Si (space group Fd-3m), under a constant hydrostatic pressure of 4 GPa, in shear on (111) along [11-2], other stresses relaxed, stress and strain counted from the hydrostatic state by RPBE => Cauchy shear stress at 21% shear strain 6.85 GPa, Cauchy shear stress at 24.5% shear strain 7.03 GPa, Cauchy shear stress at 28% shear strain 7.15 GPa, Cauchy shear stress at 31.5% shear strain 6.95 GPa